DFT results

Q: What does DD-PBE0 on HSE06 geometries give for Mg on Hf's site next to S on O's site in monoclinic HfO2 in P21/c (charge +1, spin 1/2, on the O site with 3 Hf at a mean 2.08 Å, about C1 symmetry, nucleus: Mg with 6 O at 2.00 to 2.47 Å and 1 S at 2.43 Å, part of the defect, 2.43 Å from the atom with the most spin) (remark: this charge is never the stable one; the isotropic part lacks core polarization)?
A: The isotropic hyperfine constant a(²⁵Mg) is 1.14 MHz and the ²⁵Mg axial hyperfine parameter b (A∥ = a + 2b) is -0.17 MHz.

Q: What does DD-PBE0 on HSE06 geometries give for B on Mg's site next to a vacancy of O in MgO in Fm-3m (charge +2, spin 1/2, about Cs symmetry, nucleus: Mg with 5 O at 2.03 to 2.21 Å, 3.05 Å from the atom with the most spin, mean of 2 alike) (remark: the isotropic part lacks core polarization)?
A: The isotropic hyperfine constant a(²⁵Mg) is -17.2 MHz and the ²⁵Mg axial hyperfine parameter b (A∥ = a + 2b) is -1.69 MHz.

Task: estimate the r2SCAN on HSE06 geometries result for a magnesium substitutional on silicon complexed with a germanium substitutional on silicon in α-quartz O2Si (charge -1, spin 1/2, about C1 symmetry, nucleus: Mg with 4 O at 1.83 to 1.97 Å, part of the defect, 1.97 Å from the atom with the most spin) (remark: HSE06, which gave the structure, may spread the hole too far; the isotropic part lacks core polarization).
Answer: isotropic hyperfine constant a(²⁵Mg) 3.73 MHz and ²⁵Mg axial hyperfine parameter b (A∥ = a + 2b) 0.08 MHz

Task: estimate the DD-PBE0 on HSE06 geometries result for Mg on Al's site next to Zn on Al's site in wurtzite AlN in P63mc (charge -1, spin 1/2, about Cs symmetry, nucleus: Mg with 4 N at 2.00 to 2.07 Å, part of the defect, 2.05 Å from the atom with the most spin) (remark: the isotropic part lacks core polarization).
Answer: isotropic hyperfine constant a(²⁵Mg) 3.71 MHz and ²⁵Mg axial hyperfine parameter b (A∥ = a + 2b) -0.95 MHz

Task: estimate the DD-PBE0 on HSE06 geometries result for a magnesium substitutional on silicon complexed with a carbon substitutional on silicon in β-N4Si3 (charge -1, spin 1/2, about C1 symmetry, nucleus: Mg with 4 N at 1.94 to 2.02 Å, part of the defect, 3.24 Å from the atom with the most spin) (remark: the isotropic part lacks core polarization).
Answer: isotropic hyperfine constant a(²⁵Mg) 1.20 MHz and ²⁵Mg axial hyperfine parameter b (A∥ = a + 2b) -0.11 MHz

Task: estimate the HSE06 result for Mg on C's site next to interstitial C in C in Fd-3m (charge -1, spin 1/2, about Cs symmetry, nucleus: Mg with 11 C at 1.88 to 2.58 Å, part of the defect, 3.57 Å from the atom with the most spin) (remark: the isotropic part lacks core polarization).
Answer: isotropic hyperfine constant a(²⁵Mg) -0.15 MHz and ²⁵Mg axial hyperfine parameter b (A∥ = a + 2b) 0.07 MHz

Task: estimate the HSE06 result for a magnesium substitutional on aluminum complexed with a hafnium substitutional on aluminum in θ-Al2O3 (charge -1, spin 1/2, on the Al site with 6 O at a mean 1.93 Å and the Al site with 6 O at a mean 1.93 Å, about C1 symmetry, nucleus: Mg with 6 O at 1.97 to 2.19 Å, part of the defect, 3.15 Å from the atom with the most spin) (remark: the isotropic part lacks core polarization).
Answer: isotropic hyperfine constant a(²⁵Mg) 0.09 MHz and ²⁵Mg axial hyperfine parameter b (A∥ = a + 2b) -0.08 MHz

Q: What does r2SCAN on HSE06 geometries give for a magnesium substitutional on boron in cubic BN (charge +1, spin 1, about C3v symmetry, nucleus: Mg with 4 N at 1.82 to 1.85 Å, part of the defect, 1.85 Å from the atom with the most spin) (remark: probably depends on the cell's size; the isotropic part lacks core polarization)?
A: The isotropic hyperfine constant a(²⁵Mg) is 4.96 MHz and the ²⁵Mg axial hyperfine parameter b (A∥ = a + 2b) is 1.17 MHz.

Q: What does PBEsol on HSE06 geometries give for Mg on Si's site next to vanadium (V, which isn't a vacancy) on Si's site in 4H-SiC in P63mc (4H polytype, charge +1, spin 1, on the hexagonal site of Si and the quasi-cubic site of Si, about Cs symmetry, nucleus: Mg with 4 C at 2.09 to 2.16 Å, part of the defect, 2.12 Å from the atom with the most spin) (remark: the isotropic part lacks core polarization)?
A: The isotropic hyperfine constant a(²⁵Mg) is 2.95 MHz and the ²⁵Mg axial hyperfine parameter b (A∥ = a + 2b) is 1.23 MHz.